Ti3Co2Au3 (space group P-62m) (+3.38% shear strain between [11-20] and [0001]) was studied in LDA, where its electronic DOS in a window of about ±0.2 eV centered on the Fermi energy equals 0.730 states/eV per atom, its strain energy per atom equals 2.866 meV/atom and its τ equals 1.935 GPa.
Hf$_{5}$Pd intermetallic (space group Cmmm) (-0.5% uniaxial strain along [100]) was studied in PET-OMAD-S (machine-learned potential), where its strain energy per atom equals 0.160 meV/atom and its σ (uniaxial, tension positive) equals -0.495 GPa.
As$_{4}$SO$_{7}$ (space group P$\bar{1}$) was studied in r2SCAN+D4 (remark: doubtful: it includes the strain energy of another functional's geometry), where its formation energy per atom equals -1.11 eV atom⁻¹.
Within PBEsol+D3(BJ), lithium cadmium tin sulfide (Li$_{2}$CdSnS$_{4}$) (space group I$\bar{4}$2m) is found to have an effective mass of electrons of 0.24 m₀.
Within rVV10, W$_{2}$TaSe$_{4}$Te$_{2}$ (space group P3m1) is found to have a volume per atom of 23.9 Å^3/atom.
Within HSE06@PBE, a sheet of AgP2BiSe6 (remark: doubtful) is found to have a valence band maximum below the vacuum level of 6.23 eV.
Within PET-OMat-S (machine-learned potential), CaLaCo2Si4 (space group Amm2) is found to have a min. optical phonon freq. at Γ (imag. as negative) of -30.52 1/cm.
Within r2SCAN, iridium silicide (Ir$_{3}$Si) (space group I4/mcm) (-3% biaxial strain in the (110) plane) is found to have a strain energy per atom of 48.43 meV/atom and an average of the two in-plane principal stresses (tension taken as positive) of -18.97 GPa.
Mg3Nb2O8 (space group C2/m) (-3% uniaxial strain along [100]) was studied in HSE06, where its computed bandgap energy equals 5.96 eV.
Tl4CdHgSi2Se8 (space group P-42m) was studied in GW (G0W0 from r2SCAN) (remark: doubtful), where its absorption index k at 589 nm equals 0.025.
Within sX-LDA, Y$_{3}$AsS$_{3}$ (space group Cm) (on the lattice of In3AsS3) is found to have a computed bandgap energy of 1.83 eV.
PdSiS (space group Pca21) was studied in PBEsol, where its bulk modulus equals 138 GPa.
C$_{10}$H$_{4}$Cl$_{2}$N$_{4}$Se$_{4}$ (space group P2$_{1}$/c) (on the lattice of C10H4Cl2N4S4) was studied in HSE06+D3, where its computed bandgap energy equals 2.06 eV.
Within HSE06+D3, C$_{20}$Cl$_{14}$N$_{4}$ (space group P$\bar{1}$) (at 3 GPa) is found to have a computed smallest valence-to-conduction band gap at the same k-point of 2.033 eV and a hole effective mass (harmonic mean over directions) of 3.219 m₀.
Within LDA, W2V2S5Te3 (space group Pm) (remark: doubtful: it includes the strain energy of another functional's geometry) is found to have a formation energy per atom of -0.71 eV atom⁻¹.
A sheet of ordered MoS$_{1.5}$Te$_{0.5}$ was studied in HSEsol (remark: doubtful), where its conduction band minimum below the vacuum level equals 4.43 eV.
platinum fluoride (PtF$_{2}$) (space group P4$_{2}$/mnm) was studied in LDA (remark: doubtful: a missing or small moment may come from starting with too little spin, or none), where its electronic DOS in a window of about ±0.2 eV centered on the Fermi energy equals 0.767 states/eV per atom.
Ag7Sn (space group Fmmm) was studied in r2SCAN, where its ρ$_{calc}$ equals 10.07 g/cm3, its mean nearest-neighbour (NN) spacing equals 2.906 angstrom, its unit-cell parameter a equals 5.845 angstrom, its lattice parameter b equals 8.328 angstrom, its lattice parameter c equals 11.84 angstrom and its ⟨d$_{NN}$⟩ (Sn site, 12-fold coordination) equals 2.956 angstrom.
NiAgPt intermetallic (space group Imma) (at 4.5 GPa) was studied in PBEsol, where its volume per atom equals 13.9 Å^3/atom.
Within r2SCAN, ytterbium ruthenium oxide (YbRu$_{2}$O$_{4}$) (space group P2/m) (remark: doubtful: the cells may differ in a second way, such as a distortion that only some of them made, so their differences needn't come from the stated change) is found to have a unit-cell parameter a of 5.765 angstrom and a lattice parameter b of 3.344 angstrom.
Ta$_{4}$Ru$_{5}$Ag intermetallic (space group C2/m) was studied in PET-MAD-S 1.6 (machine-learned potential) (remark: without LO-TO splitting), where its highest-frequency Γ mode without LO–TO splitting equals 231 1/cm.
infinite-layer NiGdO$_{2}$ (at 12 GPa) was studied in TASK, where its net magnetization equals 1.97 μ_B/atom.
MoCo intermetallic (space group Pnma) was studied in HISS, where its volume per atom equals 12.4 Å^3/atom.
Within HSE06, Li2TaO3 (space group C2/c) (remark: doubtful: it includes the strain energy of another functional's geometry) is found to have a formation energy per atom of -2.41 eV atom⁻¹.
Co$_{2}$PdFe$_{4}$ intermetallic (space group I4mm) (+0.8% biaxial strain in the (110) plane) was studied in HSE06, where its net magnetization equals 2.30 μ_B/atom.
calcium vanadium oxide (Ca$_{2}$VO$_{4}$) (space group Pbam) (spins ferromagnetic) was studied in LDA+U, where its largest atomic spin magnetic moment equals 0.880 μ_B.
C$_{10}$H$_{2}$F$_{4}$O$_{2}$S (space group P$\bar{1}$) was studied in r2SCAN+D4, where its computed bandgap energy equals 3.20 eV.
Within HSE06@PBE, Ga2Al4Sb5As (space group Cm) is found to have a computed smallest valence-to-conduction band gap at the same k-point of 1.065 eV.
Within PET-OMAD-S (machine-learned potential), CuInSn intermetallic (space group P4mm) is found to have an elastic stiffness coefficient c$_{44}$ of 3.63 GPa, a ν (Hill average) of 0.459, a longitudinal wave velocity of the polycrystalline aggregate of 2.799 km/s, an isotropic aggregate V$_{S}$ of 0.770 km/s and an elastic-constant Debye temperature T$_{D}$ of 95.68 K.
Within r2SCAN, Pb$_{2}$GeMgTe$_{4}$ (space group Cmmm) (at 4 GPa) is found to have a computed bandgap energy of 0.00 eV.
Within PBEsol+DMFT, tungsten titanium iridium oxide (WTi$_{2}$IrO$_{8}$) (space group Cmm2) (+0.75% uniaxial strain along [001]) is found to have a maximum long-time d-shell magnetic moment in the paramagnetic phase of 0.068 μ_B, a maximum short-time (τ = 0) d-shell moment of 1.175 μ_B and a m*/m$_{band}$ of 1.019.
Within r2SCAN, Ga$_{2}$AsTe (space group P6$_{3}$/mmc) (remark: without LO-TO splitting) is found to have a highest-frequency Γ mode without LO–TO splitting of 181 1/cm.